{"formula": "monoclinic iridium ditelluride (IrTe2)", "sg": "C2/m", "case": "(110) slab, 9.3 Å slab", "xc": "optB88-vdW", "density of electronic states g(E) within roughly 0.2 eV on either side of the Fermi level [states/eV per atom]": 0.569}
{"formula": "tantalum hemicarbide (Ta2C)", "case": "(10-10)-cut slab, t ≈ 8 Å, outermost Ta atoms replaced with V", "xc": "PBE", "density of electronic states g(E) within roughly 0.2 eV on either side of the Fermi level [states/eV per atom]": 0.690, "spin polarization near E_F [%]": 21.53, "maximum atom-resolved spin moment [μ_B]": 1.278}
{"formula": "orthorhombic Sn8CuAu (010)", "sg": "C222", "case": "5.8 Å slab", "xc": "r2SCAN", "density of electronic states g(E) within roughly 0.2 eV on either side of the Fermi level [states/eV per atom]": 0.410}
{"formula": "CaGa2", "sg": "P63/mmc", "case": "(11-20) surface, 4.5 Å film", "xc": "r2SCAN", "remark": "doubtful", "density of electronic states g(E) within roughly 0.2 eV on either side of the Fermi level [states/eV per atom]": 0.442}
{"formula": "rock-salt niobium carbide (001)", "case": "6.7 Å slab", "xc": "PBE", "density of electronic states g(E) within roughly 0.2 eV on either side of the Fermi level [states/eV per atom]": 0.400}
{"formula": "hcp cadmium (10-10)", "sg": "P6_3/mmc", "case": "15.2 Å slab", "xc": "WC", "remark": "doubtful", "density of electronic states g(E) within roughly 0.2 eV on either side of the Fermi level [states/eV per atom]": 0.343}
{"formula": "WMoTe4", "sg": "Pmn21", "case": "sheet, 1 layer", "xc": "optB88-vdW", "density of electronic states g(E) within roughly 0.2 eV on either side of the Fermi level [states/eV per atom]": 0.192}
{"formula": "rhombohedral Sb", "sg": "R-3m", "xc": "r2SCAN", "remark": "doubtful", "density of electronic states g(E) within roughly 0.2 eV on either side of the Fermi level [states/eV per atom]": 0.057}